Computed values

Sr2IrCd (Cm) by MACE-MPA-0 (machine-learned potential) → ΔE_f -0.16 eV atom⁻¹
MnCo₂Sn (Fm-3m, cubic), -3% [110] uniaxial strain by OFR2 → density of states within about 0.2 eV of the Fermi energy 0.349 states/eV per atom, mean Fermi speed 5.197 10⁵ m/s, spin polarisation in the vicinity of the Fermi level 71.78 %, largest on-site spin moment 3.243 μB [observed: unstrained MnCo2Sn (L2_1, Fm-3m): ordered moment = 3.6 μB (for Mn)]
Y₄Se₃S₃ (Pmc2₁, orthorhombic) by HISS → calculated energy band gap 1.78 eV
NaLi5TePo2 (Imm2) by GGA-PBEsol → electron effective mass 0.18 mₑ
K₂BiF₆ (P-3m1, trigonal) by SevenNet-0 (machine-learned potential) → K_0 20 GPa
ZrTiPbO₂ (Cmcm, orthorhombic) by GGA-PBEsol → mean atomic volume 15.2 Å3/atom
NbFeNiGa (I-4m2, tetragonal) by MS-B86bl → calculated energy band gap 0.00 eV
IrRh₂ (P-3m1, trigonal) by vdW-DF2 → mean atomic volume 15.5 Å3/atom
LuFClI (R3m), on the lattice of LaFClI by rVV10 (remark: without LO-TO splitting) → highest optical phonon frequency at Γ 248 1/cm
LiNbO3-type zinc metagermanate, shear strain of +1.8% between the [1-100] and [11-20] directions by r²SCAN → average nearest-neighbour interatomic distance 1.889 Å, shortest bond length from Ge to its first coordination sphere 1.863 Å, maximum first-shell bond length around germanium 1.965 Å
InGa₄P₂Sb₃ (I-4m2, tetragonal) by MACE-MPA-0 (machine-learned potential) → mean atomic volume 27.2 Å3/atom
MoN2F4 (P-1) by N12-SX → calculated energy band gap 2.12 eV
Ru2RhNi (P2/m) by SevenNet-l3i5 (machine-learned potential) (remark: without LO-TO splitting) → highest optical phonon frequency at Γ 223 1/cm
L12-ordered Au₃Cu by SCAN (remark: doubtful) → density of states within about 0.2 eV of the Fermi energy 0.311 states/eV per atom
CdHgZn₂S₄ (P-42m, tetragonal) by evGW0@r²SCAN → calculated minimum vertical band gap 2.042 eV
Al4PAs2Sb (R3m) by GGA-PBEsol → calculated energy band gap 0.37 eV